Simulation summary

1. SnIn4Se8 (P-4), temperature: 300, grain: 20: r²SCAN+rVV10 lattice thermal conductivity along c at 300 K by the Boltzmann equation in r2SCAN 1.30 W/(m K)
2. FeCu5O8 (F-43m): Boltzmann equation in r²SCAN+U share of the lattice thermal conductivity that is tunnelling between modes at 300 K by the Boltzmann equation in r2SCAN+U 2.00 %, mean width of the phonons, as a share of their frequency, in r2SCAN+U at 300 K 1.3 %